Simulation summary

| compound | case | theory | remark | minimum single-hop migration barrier of H among metal sites, q = +1 [eV] | E_a,min of the single hop from H on metal to hydroxyl, q = +1 [eV] |
|---|---|---|---|---|---|
| an O vacancy holding one H in amorphous InGaZnO4 of low density (5.53 g/cm³) | mean over sites | r2SCAN | a learned potential made the glass; not checked against measurements | 1.39 | 1.08 |